First-principles data

We ran PET-OMat-S (machine-learned potential) on a neutral O monovacancy in SiO₂ (space group P3₁21) (Si-rich case, periodic cell with 27 atoms) and found that its energy of formation is 1.12 eV.

We ran DFT-PBE on a neutral O monovacancy (next to 3 Ga and 1 Mg) in inverse spinel MgGa₂O₄ (space group Imma) (28-atom supercell, elemental reference states) (remark: doubtful: it includes the strain energy of another functional's geometry) and found that its energy of formation is 4.66 eV.

When a neutral Hf monovacancy in HfZr₂TiO₈ (space group I4̄) (48-atom supercell, elemental reference states) is calculated with DFT (LDA), the energy of formation is 17.65 eV.

We ran PBE+D3 on neutral H in an interstitial position in ordered In₀.₅Ga₀.₅Sb (space group P3m1) (36-atom supercell, elemental reference states) (remark: doubtful: it includes the strain energy of another functional's geometry) and found that its energy of formation is 1.20 eV.